DFT results

Formula & Space group & Method & Formation energy [eV/atom] \\
\hline
Mg5Pt4Au & P4/mmm & r2SCAN meta-GGA & -0.85 \\
orthorhombic barium actinium iron oxide BaAc3Fe4O12 & No. 38 & r²SCAN+U & -2.68 \\